Crystal & Symmetry & Case & Method & Energy relative to the P$\bar{4}$2m ordering [meV atom⁻¹] \\
\hline
ordered Sn$_{0.125}$Ge$_{0.125}$Si$_{0.75}$ & Cm & Cm ordered phase, 50% dissimilar pairs & LDA & -2.841 \\